[SCAN] anti-ThCr2Si2-type BiLa2O2, neutral point defect V(La), 25-atom cell (remark: doubtful): density of states N(E) averaged over approximately EF ± 0.4 eV = 0.281 states/eV per atom
[rev-vdW-DF2] pyrite-type palladium diantimonide: density of states N(E) averaged over approximately EF ± 0.4 eV = 0.321 states/eV per atom
[PBE+D3(BJ)] AgLi5AlSn in R3m, In substituting for Ag, 1 in 4: density of states N(E) averaged over approximately EF ± 0.4 eV = 0.293 states/eV per atom
[PBEsol+D3] vulcanite copper(II) telluride in Pmmn: density of states N(E) averaged over approximately EF ± 0.4 eV = 0.344 states/eV per atom
[rSCAN] Pt8GeSi3 in C2/m: density of states N(E) averaged over approximately EF ± 0.4 eV = 0.256 states/eV per atom
[DFT-LDA] MoTiN2 in P-6m2, point defect Sb(Mo), 11.1% Sb: density of states N(E) averaged over approximately EF ± 0.4 eV = 0.354 states/eV per atom
[GGA-PBE] Ti2HfN3 in I4/mmm: density of states N(E) averaged over approximately EF ± 0.4 eV = 0.396 states/eV per atom
[GGA-PBEsol] Al2RhRu in P4/mmm, point defect Au(Rh), 25% Au: density of states N(E) averaged over approximately EF ± 0.4 eV = 0.225 states/eV per atom
[r2SCAN+SOC] BiY2O2 in I4/mmm, neutral point defect C(i), under -0.75% of biaxial strain in the (001) plane (on the ordered crystal's own axes), 25-atom cell: density of states N(E) averaged over approximately EF ± 0.4 eV = 0.212 states/eV per atom
[revPBE] bct Sn in I4/mmm: density of states N(E) averaged over approximately EF ± 0.4 eV = 0.561 states/eV per atom, elastic stiffness c11 = 50.69 GPa, elastic stiffness c12 = 38.40 GPa, elastic stiffness c13 = 41.63 GPa, elastic stiffness c33 = 34.52 GPa, elastic stiffness c44 = 10.31 GPa
[PBE+D3] Li3Ag in Fm-3m: density of states N(E) averaged over approximately EF ± 0.4 eV = 0.356 states/eV per atom
[GGA-PBEsol] Ga5N2SbAs2 in P1 (remark: doubtful): density of states N(E) averaged over approximately EF ± 0.4 eV = 0.013 states/eV per atom
[GGA-PBE] ferrous sulfide (FeS), point defect Au(Fe) in a sheet, 5.56% Au: density of states N(E) averaged over approximately EF ± 0.4 eV = 0.560 states/eV per atom
[GGA-PBEsol] famatinite-type Cu3AsSe4, point defect Ge(As), 1 in 4: density of states N(E) averaged over approximately EF ± 0.4 eV = 0.456 states/eV per atom
[GGA-PBEsol] TiVO4 in I-4m2: density of states N(E) averaged over approximately EF ± 0.4 eV = 0.444 states/eV per atom, spin polarization P close to the Fermi level = 84.97 %, maximum local spin moment = 0.735 Bohr magnetons
[r²SCAN] nonacobalt octasulfide (Co9S8) in I4/mmm: density of states N(E) averaged over approximately EF ± 0.4 eV = 0.430 states/eV per atom
[GGA-PBE] ZnCuBaAs2 in I-4m2, point defect Ni(Zn), 20% Ni: density of states N(E) averaged over approximately EF ± 0.4 eV = 0.412 states/eV per atom
[GGA-PBE] B2 ScAg in Pm-3m: density of states N(E) averaged over approximately EF ± 0.4 eV = 0.990 states/eV per atom
[GGA-PBE] L12 AlCu3 in Pm-3m: density of states N(E) averaged over approximately EF ± 0.4 eV = 0.304 states/eV per atom, direction-averaged Drude plasma frequency = 8.794 eV, direction-averaged ρλ = 7.115 10⁻¹⁶ Ω m², ΔH_mix from the Fm-3m end members Cu and Al = -179.9 meV atom⁻¹
[DFT-LDA] TaSi4C5 in P3m1: density of states N(E) averaged over approximately EF ± 0.4 eV = 0.222 states/eV per atom
[GGA-PBE] PtVTi2 in Fm-3m: density of states N(E) averaged over approximately EF ± 0.4 eV = 0.909 states/eV per atom, spin polarization P close to the Fermi level = -38.08 %, maximum local spin moment = 0.858 Bohr magnetons
[PBE+D3(BJ)] Sn2SiGe3 in Cm: density of states N(E) averaged over approximately EF ± 0.4 eV = 0.084 states/eV per atom, alloy formation enthalpy from the Cm parent compounds SnSi2 and SnGe2 = 4.223 meV atom⁻¹
[optB88-vdW] MoSnS2Se2 in P3m1, neutral point defect V(Mo) (site 2 of 2), 36-atom cell: density of states N(E) averaged over approximately EF ± 0.4 eV = 0.365 states/eV per atom
[rev-vdW-DF2] PtHfSe4 in P-3m1, neutral point defect V(Hf), 24-atom cell: density of states N(E) averaged over approximately EF ± 0.4 eV = 0.434 states/eV per atom